First-principles data

Crystal; Theory; Remark; Hopping diffusion barrier E_hop along the lowest-barrier direction [eV]
Au/1T-PtSe2 monolayer (single adatom); r²SCAN+rVV10; "this method missed its lab check on barriers; may depend on the cell and k-mesh"; 0.222